Calculated properties

## CaF2-type NiSi2, Cr_Ni center
RPBE results
remark: not checked against measurements
elastic dipole P, with Pij = P δij (positive for expansion of the host): -2.3 eV

## gas-phase reaction V(NtBu)(OiPr)3 → V(NtBu)(OiPr)2 + OiPr
PBE0-D3(BJ) results
remark: not checked against measurements
bond dissociation enthalpy at 298 K: 340.7 kJ mol⁻¹
molar reaction entropy Δ_rS_m at 298 K and 1 bar: 212 J/(mol K)

## underdense amorphous InGaZnO4 of density 5.53 g/cm³, Zn atom (neighbours O at 1.89, 1.93 and 2.14 Å; H at 1.67 Å; nearest metal Zn at 2.80 Å; 1.67 Å from the defect) at an O vacancy holding one H (charge -1; as H on metal; the missing O was bonded to 1 In and 2 Zn; nearest metals Zn at 1.2 Å, In at 1.9 Å, Zn at 2.1 Å, Ga at 3.1 Å and Zn at 3.7 Å)
HSE06 on r2SCAN geometries results
remark: such values missed their lab check; a learned potential made the glass; metals trap two of the electrons, and in HSE06 such forms are almost never as stable as charge +1; includes a lasting rearrangement of the glass
⁶⁷Zn NQCC (C_Q): 23.4 MHz
EFG asymmetry parameter η: 0.39

## the reaction CCHNC* → CHC* + CN* on Co/Si-terminated CoSi(100)
RPBE//rev-vdW-DF2 results
activation energy from the adsorbed reactant: 0.92 eV

## (Sc, P)-codoped t-Hf0.5Zr0.5O2 (P42/nmc) with dopants on 3.12% and 3.12% of cation sites, respectively, zero stress, one Hf15Zr15ScPO64 special quasirandom structure (SQS)
r²SCAN results
remark: not checked against measurements
shortest pseudocubic lattice parameter: 5.072 Å
second-longest pseudocubic lattice parameter: 5.073 Å
longest pseudocubic lattice constant: 5.206 Å

## splitting of chemisorbed SiCl2F into adsorbed SiClF and a chlorine adatom on Si-terminated CoSi2(111)
r2SCAN+rVV10//rev-vdW-DF2 results
remark: the same calculation in rev-vdW-DF2 missed its lab check
activation energy from the adsorbed reactant: 0.30 eV

## gaseous HfCp(OMe)3, name: (cyclopentadienyl)trimethoxohafnium
ωB97M-V//ωB97X-D3(BJ) results
C 2p contribution to the orbital from which the electron is removed in vertical ionisation: 71 %
O 2p contribution to the orbital from which the electron is removed in vertical ionisation: 20 %
hole-orbital RMS radius (vertical ionisation): 2.2 Å

## lone Co adatom on the Mn-alloyed Cu(100) surface, with Mn in 25% of top-layer sites
r2SCAN+rVV10 results
remark: this method missed its lab check on metal adatoms; the added element's arrangement is assumed
adsorption energy relative to the free atom (negative = bound): -3.431 eV

## single Bi atom on freestanding pristine monolayer HfSe2 in the 1T phase
RPBE on r2SCAN+rVV10 geometries results
remark: the same calculation in r2SCAN+rVV10 missed its lab check; may not be converged
binding energy at the most stable site, relative to the free atom (positive = bound): 0.01 eV
ΔETS for atom permeation, referenced to the gas-phase atom: 2.78 eV

## Mg and Si co-doped wurtzite GaN (16.7% and 16.7% of cation sites, respectively), (0001) film, +2% biaxial strain, one Ga32Mg8Si8N48 SQS
r2SCAN+rVV10 results
mean Z* of Ga normal to the c axis: 2.66 e
average Born effective charge of Ga, ∥ c: 2.77 e
mean Z* of Mg normal to the c axis: 1.88 e
average Born effective charge of Mg, ∥ c: 2.02 e
mean Z* of Si normal to the c axis: 3.16 e
average Born effective charge of Si, ∥ c: 3.21 e

## CH2CCH adsorbed on Al3Sc(111) exposing both Al and Sc atoms
rev-vdW-DF2 results
minimum adsorbate–surface C–Al distance: 1.99 Å
minimum adsorbate–surface C–Sc distance: 2.28 Å
C–H bond distance in the adsorbate: 1.10 Å
longest carbon-carbon bond length in the adsorbate: 1.46 Å

## *NH3 + *Cl → *NH2 + *HCl on Mo(110)
optB88-vdW//rev-vdW-DF2 results
remark: the same calculation in rev-vdW-DF2 missed its lab check; probably too high; only an estimate, as no saddle converged
activation energy relative to the separately adsorbed reactants: 1.79 eV

## reaction of H3PO4 with Si(OH)3–NHBH2 (model compound for SiBN) that cleaves the Si–N linkage in aqueous solution, adduct-free direct pathway, 1 M etchant, 3 added explicit waters
LC-ωPBE-D3(BJ)/SMD//B3LYP-D4 results
remark: this method missed its lab check; ωB97M-V's Si-N barriers are far below those from measured etch rates
ΔG‡(25 °C, largest rise from reactants or any earlier minimum): 102.7 kJ mol⁻¹
lg(k/s⁻¹) per bond from Eyring theory at 25 °C and c(etchant) = 1 mol/L: -5.2

## an O vacancy near the interface of amorphous Al2O3 on amorphous InGa3Zn2O8, 4.0 Å into the amorphous InGa3Zn2O8 from interface 1, at a site bonded to 2 Ga + 1 In
HSE results
remark: one site in one model; a metastable level; the glass itself may hold the carrier; a nearby site is lower; a lower state of another sort isn't counted; not converged with the cell's size; a lower structure may be missing; this method missed its lab check; includes rebonding
optical (vertical) transition level ε_opt(+1→+2) with respect to the valence band maximum of amorphous InGa3Zn2O8: 1.12 eV
ionic relaxation energy in charge state +2 after a vertical transition from charge state +1: 1.62 eV
ΔQ (+2/+1): 13.4 amu^½ Å

## gas-phase dissociation GaBr3(thf)⁺ → GaBr3 + THF⁺, thf: tetrahydrofuran
ωB97M-V//ωB97X-D3(BJ) results
remark: not checked against measurements
E_diss at 0 K: 1.12 eV

## amorphous In-Ga-Zn oxide (In:Ga:Zn = 2:2:1), O atom (bonded to 3 In and 1 Zn; 2.11 Å from the defect) at interstitial H (charge +1; as a hydroxyl; nearest metals In at 2.5 Å, In at 2.7 Å, In at 2.7 Å, In at 2.7 Å and Zn at 2.7 Å)
r²SCAN results
remark: such values missed their lab check; a learned potential made the glass; includes a lasting rearrangement of the glass
¹⁷O quadrupolar coupling constant C_Q: -1.57 MHz
EFG asymmetry parameter η: 0.56

## amorphous indium gallium zinc oxide with an atomic ratio of In:Ga:Zn = 2:1:1, Ga atom (bonded to 4 O; 2.71 Å from the defect) at interstitial H (charge +1; as a hydroxyl; nearest metals Zn at 2.4 Å, In at 2.6 Å, Zn at 2.6 Å, Ga at 2.7 Å and In at 2.8 Å)
r²SCAN results
remark: not checked against measurements; a learned potential made the glass; includes a lasting rearrangement of the glass; without the cell's charged background, about 0.2 eV higher per unit of positive charge; with the core hole its sign may differ
ΔEB(Ga 1s, initial state) with respect to the pristine-film Ga average: -0.38 eV
ΔEB(Ga 1s, initial state) with respect to the same site in the defect-free cell: -0.16 eV

## Pt (space group #225), Pt-site Fe at the energy barrier top for 1/6[11-2] shear on (111)
r²SCAN results
remark: this method probably overstates the magnetism
Bader charge of Fe at the site nearest the fault plane: 1.06 e
nearest-neighbor distance of Fe on the site nearest the fault plane: 2.72 Å
iron Bader net charge away from the fault (bulk-like site): 1.06 e
distance between Fe and its closest neighboring atom, far from the fault: 2.732 Å
relaxation volume at a bulk-like site far from the fault plane: -2.2 Å³

## H2 adsorbed on O-precovered Ru(0001) with 7.9 O atoms per nm², surface cell area 1.02 nm²
rev-vdW-DF2 results
remark: this method missed its lab check on clean surfaces
ΔE_ads (negative for stable adsorption): -0.33 eV

## amorphous In-Ga-Zn oxide (In:Ga:Zn = 1:2:1), Ga atom (bonded to 4 O; 3.42 Å from the defect) at an O vacancy holding two H (charge 0; as two H on metals; the missing O was bonded to 1 Ga and 3 Zn; nearest metals Zn at 1.7 Å, Zn at 1.9 Å, Zn at 1.9 Å, Ga at 2.4 Å and In at 3.5 Å)
r²SCAN results
remark: such values missed their lab check; a learned potential made the glass; includes a lasting rearrangement of the glass
C_Q (e²qQ/h) of ⁷¹Ga: 13.2 MHz
EFG asymmetry parameter η: 0.80

## gas-phase dissociation SiHEt3 → SiHEt2 + C2H5
PBE0-D3(BJ)//ωB97X-D3(BJ) results
remark: not checked against measurements
bond dissociation energy (BDE) at 0 K: 3.53 eV

## CaLiSi2 (space group #62), r²SCAN geometry, b < a < c setting
HSE results
Sharvin conductance per unit area through the (001) plane: 0.183 ×10¹⁵ S/m²
Sharvin conductance per unit area through the (100) plane: 0.208 ×10¹⁵ S/m²
Sharvin conductance per unit area through the (010) plane: 0.362 ×10¹⁵ S/m²
Sharvin conductance per unit area through the (110) plane: 0.354 ×10¹⁵ S/m²
Sharvin conductance per unit area through the (101) plane: 0.195 ×10¹⁵ S/m²
Sharvin conductance per unit area through the (011) plane: 0.349 ×10¹⁵ S/m²

## F on O's site in amorphous In-Ga-Zn oxide (In:Ga:Zn = 1:1:2), mean over 3 sites with 1 In + 1 Ga + 2 Zn around the replaced O
HSE results
remark: a learned potential made the glass; not checked against measurements; some of its traps are shallow in r2SCAN, and may ionise in a larger cell
(+/-) CTL below the CBM: -0.50 eV

## HfO2 in non-crystalline form, reaction Hf-O + H2 → Hf-H + H-O of one molecule with one Hf-O bond, one typical reaction site, bond length 2 Å, first shell of the attacked Hf: 5 O, of the leaving O: 4 Hf at 102°, 108° and 123° to the bond
PBE0-D3(BJ) on r2SCAN+rVV10 geometries results
remark: the same calculation in r2SCAN+rVV10 missed its lab check on reaction energies; a learned potential made the glass; other bonds change too; the search is unsure in glasses with a metal; the attacked bond doesn't fully break
energy of reaction from the separated gas molecule and glass, negative when energetically favored: 1.31 eV